DFT results

RhLi (11-20) surface (space group P-6m2, hexagonal), 5.3 Å thick layer by MACE-MPA-0 (machine-learned potential) => surface formation energy 1.5 J/m^2
tetragonal tin monophosphide (110) surface, 10.8 Å thick layer by PET-MAD-S 1.6 (machine-learned potential) => surface formation energy 0.5 J/m^2
rhombohedral germanium telluride (11-20) surface, 10.6 Å thick layer by PBE => surface formation energy 0.3 J/m^2
LaAl4 (space group I4/mmm), (100) surface, 4.3 Å film by PBE => surface formation energy 1.0 J/m^2
InGaZnO4 (space group R3m), (11-20) surface, 5.0 Å film by PBE => surface formation energy 1.1 J/m^2
Zr2TiN3 (space group Immm), (001) surface, 14.1 Å film by MACE-MPA-0 (machine-learned potential) => surface formation energy 2.3 J/m^2
Zn2MgS2Se (11-20) surface (space group P3m1, trigonal), 3.9 Å thick layer by PBEsol+D3(BJ) (remark: doubtful: it includes the strain energy of another functional's geometry) => surface formation energy 0.7 J/m^2
face-centered cubic palladium (001) surface, 9.8 Å thick layer by r²SCAN => surface formation energy 1.7 J/m^2; vs observed: Pd (fcc, Fm-3m): mean surface energy 2.1 J/m²